DFT results

We ran HSE06 hybrid DFT on CsAu2F7 (No. 15) and found that its volume is 21 Å3/atom.
When the (100) surface of Ag7Al (I4/mmm) (10.1 Å film) is calculated with DFT (PBEsol) (remark: doubtful), the D(E) averaged from about 0.2 eV below to about 0.2 eV above EF is 0.346 states/eV per atom.
When the (110) surface of Y5CuTe4 (I4/m) (20.1 Å film) is calculated with vdW-DF3-opt1, the computed energy gap is 0.0 eV.
When Al4InGaP4As2 (No. 8) is calculated with DFT-LDA (remark: doubtful: it includes the strain energy of another functional's geometry), the E_mix (ref. In5GaP4As2 and Al5GaP4As2, both Cm) is 3.990 meV per atom.
When Mn5Te6 (R-3) is calculated with PBEsol+DMFT, the largest local d moment surviving at long times in the paramagnet is 3.412 Bohr magnetons and the maximum instantaneous local moment of a d shell is 3.584 Bohr magnetons.
When Au incorporated on the Co sublattice (AuCo) in BaLa2Co (No. 160) (substituted fraction x = 1/7) is calculated with WC, the D(E) averaged from about 0.4 eV below to about 0.4 eV above EF is 1.153 states/eV per atom.
When MnGe2 (No. 140) is calculated with DFT-LDA, the D(E) averaged from about 0.4 eV below to about 0.4 eV above EF is 0.751 states/eV per atom, the degree of spin polarisation around EF is 7.53 % and the largest on-site spin moment is 1.519 Bohr magnetons.
We ran r2SCAN meta-GGA on the Ti2TaAl9(100) surface (No. 12) (20.5 Å thick film) and found that its D(E) averaged from about 0.2 eV below to about 0.2 eV above EF is 0.436 states/eV per atom.
We ran r2SCAN meta-GGA on a neutral vacant Cs site (VCs) in Cs2NaNbOF5 (No. 107) (cell size N_atoms = 30) (remark: doubtful: the average over energy may be far from the value at the Fermi level itself, and can even change the other way) and found that its D(E) averaged from about 0.4 eV below to about 0.4 eV above EF is 0.289 states/eV per atom.
When the (100) surface of Ca2CdAsSb (Cmc21) (4.4 Å film) is calculated with WC (remark: doubtful: it includes the strain energy of another functional's geometry), the E_surf is 0.8 J/m².
When SrPt2As2 (No. 14) is calculated with mBEEF, the D(E) averaged from about 0.4 eV below to about 0.4 eV above EF is 0.450 states/eV per atom.
We ran DFT (PBEsol) on a neutral vacant I site (VI) (next to 3 K and 3 Rb) in RbK2I3 (No. 164) (cell size N_atoms = 24) (remark: doubtful: the moment doesn't fit the electron count, so bands are partly filled on this k-mesh) and found that its net magnetic moment of the simulation cell (spin only) is 0.900 Bohr magnetons and its largest on-site spin moment is 0.008 Bohr magnetons.